Crystal & Space group & Case & Theory & Remark & Result \\
\hline
Al$_3$GaC$_2$O$_2$ & Fmm2 & -1.6% [010] uniaxial strain & DFT (LDA) & - & E$_{strain}$ 2.125 meV per atom; uniaxial stress (tension positive) -3.883 GPa \\
MgPbAsP & I2$_1$2$_1$2$_1$ & - & DFT (r2SCAN) & - & D$_{calc}$ 5.040 g/cc; avg. NN distance r$_{NN}$ 2.588 Å; cell length a 6.008 Å; b lattice parameter 6.103 Å; cell length c 12.13 Å; ⟨d$_{NN}$⟩ (Pb site, 4-fold coordination) 2.667 Å \\
Cu4Fe2SiGeS8 & Pm & - & SevenNet-l3i5 (machine-learned potential) & - & bulk modulus K 77 GPa \\
BaAl$_2$SiSn & P3m1 & - & DFT (LDA) & - & D(E) averaged from about 0.2 eV below to about 0.2 eV above E$_F$ 0.256 states/eV per atom \\
calcium vanadium oxide Ca$_5$VO$_6$ & C2/m & +2% [010] uniaxial strain, lateral dimensions fixed & MVS & not the ground state & maximum local spin moment 2.599 μB \\
rubidium lead thallium bromide RbPbTlBr$_6$ & P312 & +1.5% (11$\bar{2}$0) biaxial strain & DD-r2SCANH & - & theoretical band gap E$_g$ 3.36 eV \\
LiCaRuGa$_3$ intermetallic & R3m & +0.75% (0001) biaxial strain & DFT-PBEsol & - & mean atomic volume 17.4 A^3/atom \\
barium iron rhodium phosphide BaFeRhP$_2$ & I$\bar{4}$m2 & - & r2SCAN+rVV10 & - & mean atomic volume 18.7 A^3/atom \\